Calculated properties

Q: What does transition-state theory on optB88-vdW//r²SCAN+rVV10 give for the reaction Ru(EtCp)2 → C14H17Ru* + H* (by C-H scission; Ru(EtCp)2 = bis(ethylcyclopentadienyl)ruthenium) at a full inhibitor layer of (dimethylamino)trimethylsilane (bound by SiMe3(NMe2) → SiC5H14N* + ½ H2; 2.0 per nm²) on bare Rh(111) (0.99 nm² cell, gas at 10 Pa) (remark: not checked against measurements; its electronic state is in doubt; r2SCAN+rVV10's magnetism here may be an artefact; with estimated vibrations)?
A: The log10 of the rate constant of the reverse reaction in s⁻¹ at 250 °C is 6.5 and the log10 of the reactive uptake coefficient at 250 °C is -3.3.

Q: What does optB88-vdW//r²SCAN+rVV10 give for the reaction N-H* + Ru(EtCp)2 → N-Ru(EtCp)* + EtCpH (Ru(EtCp)2 = bis(ethylcyclopentadienyl)ruthenium) on (0001)-oriented β-Si3N4 surface exposing 6.0 Si-H sites/nm² and 6.0 NH sites/nm² (simulation cell cross-section 1.50 nm²) (remark: r2SCAN+rVV10 missed its lab check on barriers)?
A: The activation barrier from the adsorbed state is 2.89 eV and the apparent activation energy relative to the separated reactants is 1.96 eV.

Q: What does HSE06-D3(BJ)//r²SCAN+rVV10 give for the reaction O-H* + MoCl5 → O-MoCl4* + HCl at a full inhibitor layer of (dimethylamino)dimethyl(3,3,3-trifluoropropyl)silane (bound by SiMe2(C2H4CF3)(NMe2) + H* → SiC5H10F3* + C2H7N; 1.8 per nm²) on OH-terminated amorphous Al2O3 (7.2 OH nm⁻²) (simulation cell cross-section 1.11 nm²) (remark: not checked against measurements; one patch of a glass that a learned potential made; the slab has a lower form)?
A: The ΔE, separated reactants → adsorbed products is -0.93 eV and the reaction energy between isolated reactants and isolated products is -0.53 eV.

Task: estimate the transition-state theory on HSE06-D3(BJ)//r²SCAN+rVV10 result for the reaction [C2H5O]* + Hf(NEtMe)4 → NEtMe* + [C2H5O]Hf(NEtMe)3 (Hf(NEtMe)4 = tetrakis(ethylmethylamido)hafnium) at a full inhibitor layer of ethanol (bound by EtOH + OH* → C2H5O* + H2O; 5.9 per nm²), less one molecule per cell, on OH-terminated amorphous HfO2 (6.7 OH nm⁻²) (10 Pa gas pressure, 1.19 nm² cell) (remark: not checked against measurements; one patch of a glass that a learned potential made; the separated products may be too high; with estimated vibrations).
Answer: Arrhenius desorption energy E_des of the gaseous product, T = 250 °C 0.90 eV and log10 of the rate coefficient for desorption of the gaseous product in s⁻¹ at 250 °C 10.8

Task: estimate the optB88-vdW//r²SCAN+rVV10 result for the reaction O-H* + RuCp2 → O-Ru(C5H5)* + CpH (RuCp2 = bis(cyclopentadienyl)ruthenium) on Si(100)-(2×1), with one OH and one H on each dimer, and every OH on the same side of the row (1.18 nm² cell) (remark: not checked against measurements).
Answer: ΔE, separated reactants → adsorbed products 0.23 eV, reaction energy between isolated reactants and isolated products 1.85 eV, reaction energy from the separated reactants to the separated products, with the surface annealed 1.48 eV and by-product desorption energy 1.62 eV

Task: estimate the RPBE//r²SCAN+rVV10 result for H2O adsorbed on a full inhibitor layer of trimethoxy(propyl)silane (bound by Si(nPr)(OMe)3 → SiC5H13O2* + CH3O*; 1.7 per nm²) on clean TiN(100) (simulation cell cross-section 1.78 nm²) (remark: r2SCAN+rVV10 missed its lab check on layers' densities and losses).
Answer: E_ads of the molecule (negative = bound) -0.16 eV

Task: estimate the transition-state theory on rev-vdW-DF2//r²SCAN+rVV10 result for tetrakis(dimethylamido)hafnium adsorbed on a full inhibitor layer of pentanenitrile (bound by BuCN → C5H8N* + ½ H2; 2.7 per nm²) on bare W(110) (1.48 nm² cell) (remark: not checked against measurements; with estimated vibrations).
Answer: Arrhenius desorption activation energy of the intact molecule at 250 °C 0.66 eV, log10[k_des,mol (s⁻¹)] at 150 °C 11.2 and log10[k_des,mol (s⁻¹)] at 250 °C 12.8

Q: What does r²SCAN+rVV10 give for the reaction C4H9S* → C4H9* + S* at a full inhibitor layer of butanethiol (bound by BuSH → C4H9S* + ½ H2; 5.4 per nm²) on bare Pt(111) (1.67 nm² cell) (remark: this method missed its lab check on layers' densities and losses; the products may lie far above their lowest places; the reference surface relaxed to a lower form)?
A: The reaction energy with products adsorbed is 0.04 eV.

Q: What does transition-state theory on optB88-vdW//r²SCAN+rVV10 give for the reaction O-[C3H9Si]* + Ru(EtCp)2 → O-Ru(EtCp)* + [C3H9Si]EtCp (Ru(EtCp)2 = bis(ethylcyclopentadienyl)ruthenium) at a full inhibitor layer of (dimethylamino)trimethylsilane (bound by SiMe3(NMe2) + H* → SiC3H9* + C2H7N; 2.5 per nm²), less one molecule per cell, on disordered RuO2 on Ru(0001) with an OH density of 3.8 nm⁻² (ruthenium native-oxide model) (10 Pa gas pressure, 1.57 nm² cell) (remark: not checked against measurements; a structure isn't fully relaxed; from a constrained structure, not a true saddle; its electronic state is in doubt; one patch of a glass that a learned potential made; other bonds change too; the final products' energy is unknown; with estimated vibrations)?
A: The log10 of the site-normalized net reaction rate in s⁻¹ at 150 °C, with competing channels neglected is -30.9, the log10 of the site-normalized net reaction rate in s⁻¹ at 250 °C, with competing channels neglected is -25.2 and the log10 of the site-normalized net reaction rate in s⁻¹ at 350 °C, with competing channels neglected is -21.3.

Q: What does ωB97M-V//r²SCAN+rVV10 give for (cyclopentadienyl)tris(dimethylamido)hafnium adsorbed on a full inhibitor layer of CF3COOH (bound by CF3COOH + OH* → C2O2F3* + H2O; 3.4 per nm²), less one molecule per cell, on OH-terminated amorphous SiO2 (4.1 OH nm⁻²) (simulation cell cross-section 1.45 nm²) (remark: not checked against measurements; one patch of a glass that a learned potential made; the slab has a lower form)?
A: The E_ads of the molecule (negative = bound) is -0.89 eV.

Task: estimate the r²SCAN+rVV10 result for the reaction Ru(EtCp)2 → C14H17Ru* + H* (by C-H scission; Ru(EtCp)2 = bis(ethylcyclopentadienyl)ruthenium) at a full inhibitor layer of (dimethylamino)dimethyl(octyl)silane (bound by SiMe2(nOct)(NMe2) → SiC12H28N* + ½ H2; 1.3 per nm²), less one molecule per cell, on Cu(111) (clean surface) (simulation cell cross-section 1.48 nm²) (remark: not checked against measurements).
Answer: apparent activation energy relative to the separated reactants 0.13 eV, activation barrier from the adsorbed state 1.50 eV, inhibitor-induced shift in transition-state energy (inhibited minus uninhibited surface, each at its best site) 0.18 eV and ΔE, separated reactants → adsorbed products -1.02 eV

Q: What does transition-state theory on r²SCAN+rVV10 give for MoCl5 adsorbed on a full inhibitor layer of phenylphosphonic acid (bound by PhPO3H2 → PC6H6O3* + ½ H2; 2.0 per nm²) on Mo(110) (clean surface) (10 Pa gas pressure, 1.54 nm² cell) (remark: not checked against measurements; each molecule is taken to wait as the bound ion; the adsorbed precursor is ionized, so this holds only at about one per cell; with estimated vibrations)?
A: The log10 θ_eq of the intact molecule at 400 °C, neglecting reactions is 0.0.

Q: What does optB88-vdW//r²SCAN+rVV10 give for the reaction [C12H28NSi]* + HfCl4 → Cl* + [C12H28NSi]HfCl3* at a full inhibitor layer of (dimethylamino)dimethyl(octyl)silane (bound by SiMe2(nOct)(NMe2) → SiC12H28N* + ½ H2; 1.9 per nm²) on bare Ru(0001) (1.57 nm² cell) (remark: not checked against measurements)?
A: The ΔE, separated reactants → adsorbed products is 0.09 eV.

Task: estimate the optB88-vdW//r²SCAN+rVV10 result for the reaction MoF6 → MoF5* + F* on dimerized Ge(100)-(2×1) surface saturated with one H atom per dimer atom (simulation cell cross-section 1.28 nm²) (remark: r2SCAN+rVV10 missed its lab check on barriers; a structure isn't fully relaxed; an electron probably moves on adsorption; its electronic state is in doubt).
Answer: activation barrier from the adsorbed state 1.70 eV

Q: What does transition-state theory on rev-vdW-DF2//r²SCAN+rVV10 give for the reaction Ge-H* + Hf(NMe2)4 → Ge-Hf(NMe2)3* + HNMe2 (Hf(NMe2)4 = tetrakis(dimethylamido)hafnium) on Si0.5Ge0.5(100) with OH on each dimer's Si and H on its Ge, on alternate sides of the row (10 Pa gas pressure, 1.22 nm² cell) (remark: this method missed its lab check on sticking probabilities; one random arrangement of the alloy; with estimated vibrations)?
A: The log10(k/s⁻¹) from the adsorbed state at 250 °C is 8.8.